First-principles data

HSE06 ΔSCF on r2SCAN+rVV10 geometries run on hydroxylated wurtzite ZnO(0001) (5.6 bridging OH/nm²), surface O atom (bonded to 2 Zn, and to In of the adsorbate; 0.1 Å above the adsorbate-free surface's top heavy atom) beside the adsorbed product of the step O-InMe(dmp)* + H2O → O-In(OH)(dmp)* + CH4 (earlier: InMe2(dmp) binds at O-H and loses Me as CH4; dmp = 3-dimethylaminopropyl), adsorbate coverage of 0.92 per nm² (remark: its lab check passed, but had no case like this; the slab has an unscreened polarization field; the slab's own field lowers the top's lines by roughly 0.2 eV against the substrate's; the product may have lower forms) finished: O 1s core ionization energy (relative to the vacuum level of the surface with no adsorbate, calibrated using one experimental peak) = 532.27 eV, oxygen 1s core-electron binding energy shift (ΔCEBE) from the same level in the substrate = -0.84 eV
PBEsol ΔSCF on r2SCAN+rVV10 geometries run on hydroxylated m-HfO2(-111) slab with 2.3 singly coordinated and 2.3 bridge-bonded OH groups per nm² of surface, O atom (bonded to C and Ti, and to Hf of the surface; one of 3 alike) of intact adsorbed Ti(OMe)4, adsorbate coverage of 0.76 per nm² (remark: its lab check passed, but had no case like this; a bond of the surface opens) finished: O 1s core ionization energy (relative to the vacuum level of the surface with no adsorbate, calibrated using one experimental peak) = 537.44 eV, oxygen 1s core-electron binding energy shift (ΔCEBE) from the same level in the substrate = 2.10 eV
HSE06 ΔSCF on r2SCAN+rVV10 geometries run on bare α-Al2O3 (1-102) substrate, surface O atom (bonded to 3 Al, and to Hf of the adsorbate; 0.2 Å above the adsorbate-free surface's top heavy atom; one of 2 alike) beside intact adsorbed HfCl4, adsorbate coverage of 0.82 per nm² (remark: its lab check passed, but had no case like this) finished: O 1s core ionization energy (relative to the vacuum level of the surface with no adsorbate, calibrated using one experimental peak) = 535.64 eV, oxygen 1s core-electron binding energy shift (ΔCEBE) from the same level in the substrate = -0.26 eV
HSE06 ΔSCF on r2SCAN+rVV10 geometries run on α-cristobalite SiO2 (101) with silanol number αOH = 4.9 nm⁻² (single silanols), surface O atom (bonded to H and Si, and to In of the adsorbate; 0.1 Å above the adsorbate-free surface's top heavy atom) beside the adsorbed product of the step O-InMe2* → O-In(CH2)* + CH4 (earlier: InMe3 binds at O-H and loses Me as CH4), adsorbate coverage of 0.61 per nm² (remark: its lab check passed, but had no case like this; the product may have lower forms) finished: O 1s core ionization energy (relative to the vacuum level of the surface with no adsorbate, calibrated using one experimental peak) = 539.12 eV, oxygen 1s core-electron binding energy shift (ΔCEBE) from the same level in the substrate = 1.17 eV
PBEsol ΔSCF on r2SCAN+rVV10 geometries run on Ru(0001), with a quarter layer of O in hcp hollows (2×2), surface O atom (bonded to 3 Ru, and to Ti of the adsorbate; 0.4 Å above the adsorbate-free surface's top heavy atom) beside intact adsorbed TiBr4, coverage 0.99 per nm² (remark: its lab check passed, but had no case like this; partly dissociated, with a bond stretched by over 18%; at best metastable, as a reacted form is lower; a bond of the surface opens) finished: binding energy of the O 1s photoemission line (zero at the Fermi level, calibrated using one measured line) = 530.69 eV
PBEsol ΔSCF on r2SCAN+rVV10 geometries run on bare Co(0001), O atom (in CH2O; bonded to C, and to 3 Co of the surface) of the adsorbed product of the step OMe* → H2C=O* + H* (earlier: OMe is adsorbed alone), coverage 1.19 per nm² (remark: the product may have lower forms) finished: binding energy of the O 1s photoemission line (zero at the Fermi level, calibrated using one measured line) = 531.54 eV
HSE06 ΔSCF on r2SCAN+rVV10 geometries run on Si(110), with one H on each top Si atom, O atom (in C5H3F6O2; bonded to H and C; donating an H bond to O) of reacted hexafluoroacetylacetone (enol) (turned into C5H3F6O2 (with H from the slab, on Si)), coverage 0.80 per nm² (remark: its lab check passed, but had no case like this; other products may be lower) finished: O 1s core ionization energy (relative to the vacuum level of the surface with no adsorbate, calibrated using one experimental peak) = 538.39 eV
HSE06 ΔSCF on r2SCAN+rVV10 geometries run on clean bixbyite Y2O3(111) surface, O atom (in C5HF6O2; bonded to C, and to Y of the surface) of reacted hexafluoroacetylacetone (enol) (split into C5HF6O2 (on Y) and H (on O)), adsorbate coverage of 0.52 per nm² (remark: its lab check passed, but had no case like this; other products may be lower; less sure, as electrons probably drifted into a level that the hole pulls down) finished: O 1s core ionization energy (relative to the vacuum level of the surface with no adsorbate, calibrated using one experimental peak) = 537.37 eV, oxygen 1s core-electron binding energy shift (ΔCEBE) from the same level in the substrate = 3.62 eV
PBEsol ΔSCF on r2SCAN+rVV10 geometries run on amorphous Ta2O5 with 4.7 OH groups/nm², surface O atom (bonded to H and Ta, and to Mo of the adsorbate; 1.9 Å below the adsorbate-free surface's top heavy atom) beside intact adsorbed MoO2Cl2, adsorbate coverage of 0.79 per nm² (remark: its lab check passed, but had no case like this; one small patch, and a learned potential made the glass; the surface is metastable, as it has a lower form) finished: O 1s core ionization energy (relative to the vacuum level of the surface with no adsorbate, calibrated using one experimental peak) = 536.95 eV, oxygen 1s core-electron binding energy shift (ΔCEBE) from the same level in the substrate = 1.61 eV
PBEsol ΔSCF on r2SCAN+rVV10 geometries run on 0.25 ML O(fcc)/Ir(111)-(2×2), surface O atom (bonded to 3 Ir, and to Ga of the adsorbate; 0.1 Å above the adsorbate-free surface's top heavy atom) beside intact adsorbed GaCl3, adsorbate coverage of 0.98 per nm² (remark: its lab check passed, but had no case like this; at best metastable, as a reacted form is lower) finished: binding energy of the O 1s photoemission line (zero at the Fermi level, calibrated using one measured line) = 530.89 eV
r2SCAN ΔSCF on r2SCAN+rVV10 geometries run on bare Si0.5Ge0.5(100) in the p(2×2) buckled-dimer reconstruction, O atom (bonded to 2 Si of the surface) of reacted RuO4 (split into ORu (on Ge and Si), 2 × O (on Ge and Si) and O (on Si)), adsorbate coverage of 0.82 per nm² (remark: its lab check passed, but had no case like this; one random arrangement of the alloy; other products may be lower) finished: O 1s core ionization energy (relative to the vacuum level of the surface with no adsorbate, calibrated using one experimental peak) = 536.46 eV
PBEsol ΔSCF on r2SCAN+rVV10 geometries run on bare GaN(10-10), O atom (bonded to H and C; donating an H bond to N) of intact adsorbed HCOOH, coverage 1.01 per nm² (remark: its lab check passed, but had no case like this; at best metastable, as a reacted form is lower) finished: O 1s core ionization energy (relative to the vacuum level of the surface with no adsorbate, calibrated using one experimental peak) = 536.92 eV